Computed values

formula  symmetry  case  method  remark  result
Sr$_2$CdSi  Amm2, orthorhombic  -  r²SCAN-L  -  formation enthalpy -0.35 eV per atom
scheelite-type LuVO$_4$  -  -1.2% biaxial strain in the (110) plane  DFT-PBEsol  -  lowest optical phonon frequency at Γ (imaginary shown as negative) 111.7 1/cm; average ε$_∞$ 5.404; long-wavelength refractive index n$_∞$ averaged over polarisation directions 2.325
Zr$_3$Ga  Pm$\bar{3}$m, cubic  on the lattice of Zr3Sn  DFT-r2SCAN  doubtful: two programs disagree under PBEsol  dimensionless electron–phonon coupling λ$_{el}$-ph 0.524
TaNbCo$_6$Al$_4$  I4/mmm, tetragonal  -  optB88-vdW  -  density of states within about 0.4 eV of the Fermi energy 0.598 states/eV per atom; enthalpy of mixing ΔH$_{mix}$ from the P4/mmm end members NbCo$_3$Al$_2$ and TaCo$_3$Al$_2$ -0.118 meV per atom
SnPbTi$_2$O$_6$  I4mm, tetragonal  -  DFT-r2SCAN  -  formation enthalpy -2.51 eV per atom
ScYInGa  P4mm, tetragonal  -  DFT-PBEsol  -  stiffness matrix element C13 66.17 GPa; stiffness matrix element C33 85.14 GPa; stiffness matrix element C44 54.58 GPa; polarization-averaged intraband plasma energy 3.672 eV; Drude plasma frequency for light polarized in the basal plane 3.733 eV; ħω_p,c 3.547 eV
YCuS$_2$  P$\bar{4}$2$_1$m, tetragonal  -  DFT-HSE06  -  electron effective mass m* 0.41 mₑ
Al$_3$PSb$_2$  I$\bar{4}$m2, tetragonal  -1.5% biaxial strain in the (001) plane  DFT-r2SCAN  -  strain energy 3.882 meV per atom; mean in-plane stress σ$_∥$ (positive = tensile) -1.608 GPa